* amorphous multicomponent oxide with In, Ga and Zn cations in a mole ratio of 2:1:2, O atom (bonded to 2 In, 1 Ga and 1 Zn; 2.58 Å from the defect) at an O vacancy holding two H (charge 0; as two H on metals; the missing O was bonded to 1 In, 1 Ga and 2 Zn; nearest metals Zn at 2.0 Å, Zn at 2.0 Å, Ga at 2.5 Å, In at 2.8 Å and Zn at 3.1 Å): r²SCAN (remark: such values missed their lab check; a learned potential made the glass; includes a lasting rearrangement of the glass) ¹⁷O NMR quadrupolar coupling parameter C_Q 2.77 MHz, quadrupolar asymmetry 0.88
* clean Si0.75Ge0.25(001)-2×1, band of the antisymmetric stretch of H bonded to two Si (one mode per cell) at the reacting site after the step Si2H6(g) → Si2H5* + H* (at the two atoms of one dimer (bare Si and bare Si)), 2.4 nm² cell: GGA-PBEsol (remark: not checked against measurements; the product may have lower forms) IR intensity per cell with the field normal to the surface 65 km/mol
* amorphous InGaZnO4 of low density (4.75 g/cm³), In atom (bonded to 5 O; to 4 O without the defect; 2.97 Å from the defect) at an O vacancy (charge +2; the missing O was bonded to 1 In and 1 Ga; nearest metals In at 2.4 Å, Ga at 2.5 Å, In at 3.0 Å, Ga at 3.3 Å and Zn at 3.3 Å): r²SCAN (remark: such values missed their lab check, which had only other elements; a learned potential made the glass; includes a lasting rearrangement of the glass) nuclear quadrupole interaction constant C_Q(¹¹⁵In) -260 MHz, quadrupolar asymmetry 0.74
* the reaction CHC* → C2* + H* on Ru(10-11): harmonic transition-state theory on rev-vdW-DF2 (remark: this method missed its lab check on barriers) 200 °C forward rate constant, log10(k/s⁻¹) -0.4, 300 °C forward rate constant, log10(k/s⁻¹) 2.0, 400 °C forward rate constant, log10(k/s⁻¹) 3.7, log10 of the reverse rate constant in s⁻¹ at 300 °C, per site at unit coverages 4.6
* vacant N site near the interface of Si3N4 on both polar faces of GaN, 1.4-Å depth in GaN relative to interface 1, (0001) (Ga-polar) GaN face adjoining Si3N4, bonded to 4 Ga atoms: HSE (remark: one site in one model; a metastable level; this method missed its lab check) vertical transition level relative to the valence band maximum of GaN, q = +3 → +2 1.60 eV, Franck-Condon relaxation energy in charge state +2 after the vertical transition from +3 1.07 eV, mass-weighted structural difference between the equilibrium geometries in charge states +3 and +2 4.3 amu^½ Å
* gaseous WOCl4(SMe2), name: tetrachloro(dimethyl sulfide)oxotungsten: r2SCAN-D4//ωB97X-D3(BJ) (remark: not checked against measurements; DFT may falsely share the charge between the ion's pieces) adiabatic ionization energy (AIE) with the cation as a loose complex of fragments 8.48 eV
* α-quartz SiO2(0001) with a geminal silanol density of 9.7 nm⁻², etch step (*O)Si(OH)3 + H2O(g) + H2O(g) → *OH + H2O(g) + Si(OH)4(g) (H2O breaking the last Si-O back bond, with a second H2O as the proton's relay; once the site has reacted with 1 H2O), 1.44 nm² surface cell: r2SCAN+rVV10 highest occupied energy level of the slab relative to vacuum after the reaction step and removal of any gaseous product -8.03 eV, lowest unoccupied eigenvalue of the reacted slab, referenced to the vacuum level, with no gas-phase products present -1.93 eV, dipole moment change Δμ_z per cell (z pointing out of the surface, after minus before the step, any volatile product removed) -0.17 e Å
* uncovered (111) face of CoSi2 with a terminal silicon–cobalt–silicon trilayer, F atom (bonded to Si of the surface; one of 2 alike) of reacted MoF6 (split into F4Mo (on Co and Si) and 2 × F (on Si)), surface coverage 0.91 nm⁻²: r2SCAN ΔSCF on r2SCAN+rVV10 geometries (remark: its lab check passed, but had no case like this; other products may be lower) BE(F 1s) relative to the Fermi edge with single-line experimental calibration 684.68 eV
* a polycrystalline fcc Ir interconnect line with a 1 nm nonconducting liner, trench twice as deep as wide, 295 K, diffuse walls, grain length three times the conductor's width: r2SCAN + a Boltzmann-Landauer line model (remark: not checked against measurements; some of the line model's inputs missed their lab checks; the functionals differ widely on the bulk resistivity) line resistance (12 nm trench width) 400 Ω/μm
* reaction AlCpI2* → AlI2* + (Cp)* on Al/Rh-terminated RhAl(110): harmonic transition-state theory on r2SCAN+rVV10//rev-vdW-DF2 (remark: the same calculation in rev-vdW-DF2 missed its lab check on barriers; a pose with a barely broken bond is lower; close to its periodic image, so may depend on the cell's size; the barrier may be far too high, as the path may not begin at the reactant's lowest pose; only an estimate, as no saddle converged) log10 of the reverse rate constant in s⁻¹ at 300 °C, per site at unit coverages 2.4
* amorphous phase of Si2N2O, reaction Si-O + H2O → Si-OH + H-O of one molecule with one Si-O bond, site selected as typical, Si–O distance 1.64 Å, first shell of 1 O and 3 N for the attacked Si and 2 Si for the leaving O, Si–O–Si = 128°: PBE0-D3(BJ) on r2SCAN+rVV10 geometries (remark: a learned potential made the glass; the attacked bond doesn't fully break) calculated Γ-point band gap of the cell at the transition state 5.25 eV, calculated E_g(Γ) of the product cell 5.39 eV
* Ge (Fd-3m) with As on 1.56% of the Ge sites (6.8×10²⁰ cm⁻³), periodic array of neutral dopants, at the undoped r2SCAN lattice, no spin-orbit coupling, conduction band edge taken at L: LAK on r2SCAN geometries (remark: not checked against measurements) E_V(doped) − E_V(undoped) with the host cores aligned -0.060 eV, Bloch spectral weight of the VB edge 99 %, fraction of the valence band edge state on arsenic 1.3 %, change in CBM energy due to doping, with the host atom cores as reference -0.088 eV, remaining spectral weight at the bottom of the conduction band 97 %, As-projected weight of the conduction-band edge 2.3 %
* Au–Pb pair (neutral atoms, isolated), lowest state identified, atoms colliding head-on, vs. initial relative kinetic energy: scalar-relativistic ωB97M-V (remark: not checked against measurements) closest-approach distance at 300 eV 1.066 Å, closest-approach distance at 1000 eV 0.808 Å, closest-approach distance at 3000 eV 0.605 Å
* the reaction AlH(acac)* → AlH* + acac* on Cu(111), acac: acetylacetonate: rev-vdW-DF2 Al-O separation at the saddle point for the dissociating bond 3.46 Å, rigid-slab imaginary frequency at the first-order saddle point, given as a positive number 39 cm-1, net charge on the adsorbate at the saddle point (Bader partitioning) 0.16 e, zero-point energy contribution to the forward activation barrier -0.07 eV
* AlN (aluminum nitride) (F-43m, #216), Mn_Al at the (111) intrinsic stacking fault, in the q = -1 charge state: r²SCAN μ(Mn) at the nearest site to the fault plane 4.24 μB, magnetic moment of Mn far from the fault 4.19 μB
* MoSi2 (molybdenum silicide) (I4/mmm, #139), V_Mo^× defect: RPBE on r2SCAN geometries (remark: not checked against measurements; may not be converged with the cell's size) formation energy with μ_Mo = E_bulk(Mo) 3.58 eV
* amorphous phase of In2O3, reaction In-O + HF → In-F + H-O of one molecule with one In-O bond, for a single typical 2.3 Å bond, target In 7-fold coordinated by O, leaving O 4-fold by In at 99°, 107° and 121° to the bond: r2SCAN+rVV10 (remark: a learned potential made the glass) calculated E_LUMO − E_HOMO at Γ for the starting cell without the molecule 1.18 eV
* gaseous In(OiPr)3, name: triisopropoxoindium: ωB97X-D3(BJ) Hirshfeld charge of the indium atom 0.73 e, Hirshfeld charge on each isopropoxo ligand -0.24 e
* HfO2 (hafnium oxide) (P2_1/c, #14), baddeleyite form with β = 100° and a < b < c, compressive strain applied along [100], remaining strain components free to relax: r²SCAN small-strain Young's modulus 243 GPa
* bare Mo(110), reaction MoCl5 → MoCl4* + Cl* at a full inhibitor layer of pyrrole (bound by pyrrole → C4H4N* + ½ H2; 4.6 per nm²), less one molecule per cell,, 1.54 nm² cell, gas at 10 Pa: transition-state theory on r2SCAN+rVV10 (remark: not checked against measurements; other bonds change too; the inhibitors move aside, over an unknown barrier; the product can fall back, so it assumes a further step that takes 1 s; with estimated vibrations) lg(r_net / s⁻¹) per site, competing pathways excluded, T = 250 °C -1.0, lg(r_net / s⁻¹) per site, competing pathways excluded, T = 400 °C -0.8, lg(r_net / s⁻¹) per site, competing pathways excluded, T = 550 °C -0.6
* stepped 4H-SiC(0001) surface with bilayer steps, H-terminated except at the reaction site, reaction SiCl2(g) → SiCl2* (addition to dangling bonds; the Si atom bridges the two sites) at two neighbouring atoms of a step's edge (bare C and bare C), 2.62 nm² surface cell: transition-state theory on r2SCAN+rVV10 (remark: this method missed its lab check on barriers; a lower path may exist; a spin crossing wasn't calculated; other bonds change too) log10 of the rate constant in s⁻¹ from the adsorbed state at 1100 °C 12.5, log10 of the rate constant in s⁻¹ from the adsorbed state at 1350 °C 12.6, log10 of the rate constant in s⁻¹ from the adsorbed state at 1600 °C 12.6
* an isolated pair of neutral Kr and Bi atoms, lowest electronic state found, head-on collision, by centre-of-mass energy: scalar-relativistic CCSD(T) (remark: not checked against measurements) closest-approach distance at 300 eV 0.986 Å, closest-approach distance at 1000 eV 0.728 Å, closest-approach distance at 3000 eV 0.527 Å
* PtSi (platinum silicide) (Pnma, #62), C_Si defect: LAK + defect scattering theory (remark: not checked against measurements; the crystal distorts easily, so it may depend on the cell) Δρ_0,avg/c in the dilute limit 20.9 μΩ cm per at.%
* splitting of chemisorbed SiClOCH3 into adsorbed SiOCH3 and a chlorine adatom on Si-terminated NbSi2(10-12): RPBE//rev-vdW-DF2 activation energy (E_a) relative to the adsorbed reactant state 0.42 eV
* the gas-phase dissociative ionization e⁻ + RuBr(CO)3 → Ru(CO)3⁺ + Br + 2 e⁻: B2GP-PLYP-D3(BJ)//ωB97X-D3(BJ) (remark: not checked against measurements) reaction threshold energy from thermochemistry at 0 K 10.60 eV
* amorphous multicomponent oxide with In, Ga and Zn cations in a mole ratio of 1:3:6, In atom (bonded to 5 O; 2.55 Å from the defect) at an O vacancy holding two H (charge +2; as one H on metal and a hydroxyl; the missing O was bonded to 1 In, 1 Ga and 1 Zn; nearest metals Ga at 2.1 Å, Zn at 2.5 Å, In at 2.7 Å, Zn at 3.3 Å and Ga at 3.5 Å): r²SCAN (remark: not checked against measurements; a learned potential made the glass; without the cell's charged background, about 0.2 eV higher per unit of positive charge; with the core hole its sign may differ) initial-state chemical shift of the In 1s binding energy from its mean in the defect-free film 0.10 eV, In 1s binding energy shift in the initial-state approximation, relative to the same atom without the defect 0.32 eV
* reaction Co(Cp)* + O* → Co* + cyclo[CH(O)CHCHCHCH]* on Co(0001): RPBE//rev-vdW-DF2 (remark: this method puts whole depositions too far uphill) surface reaction energy ΔE, each adsorbate in its own cell 1.85 eV
* decomposition of surface-bound BH3 to surface-bound BH2 and hydrogen adatom on W(110): r2SCAN+rVV10//rev-vdW-DF2 (remark: not checked against measurements) surface reaction energy ΔE, each adsorbate in its own cell -0.39 eV
* gas-phase dissociation SiMe(OH)2 → Si(OH)2 + CH3: ωB97M-V//ωB97X-D3(BJ) (remark: not checked against measurements) dissociation energy at 0 K 1.58 eV
* Lu-Au-In compound LuAu2In (Fm-3m, #225), DFT-r2SCAN optimised crystal structure: r2SCAN + Boltzmann transport with a constant mean free path (remark: not checked against measurements) transverse orbital magnetoresistance ratio averaged over three axes for field times mean free path of 100 T nm 2.0 %, transverse orbital magnetoresistance ratio averaged over three axes for field times mean free path of 1000 T nm 47 %, orbital Δρ/ρ (B ∥ I, three-axis average, Bℓ = 100 T nm) 1.5 %, orbital Δρ/ρ (B ∥ I, three-axis average, Bℓ = 1000 T nm) 20 %
* solid Ti(C13H15)(C7H7) (C13H15 has SMILES CC(C)(C)[c-]1ccc2ccccc21, C7H7 has SMILES C1=CC=C[CH-]C=C1), P21/c molecular solid, 4 f.u. in each primitive cell, hypothetical packing borrowed from the analogous zirconium compound: rev-vdW-DF2 mean Ti-C bond length 2.270 Å, closest intermolecular C···H contact 2.63 Å, shortest intermolecular hydrogen–hydrogen contact distance 2.18 Å, shortest intermolecular carbon–carbon contact distance 3.43 Å
* LaAlO3 crystallized in a perovskite lattice, biaxially strained (111) film, ε = +2%, space group R-3c: LDA (remark: not checked against measurements) deformation energy vs. the unstressed lattice 50.4 meV per formula unit, average in-plane stress (tensile positive) 8.0 GPa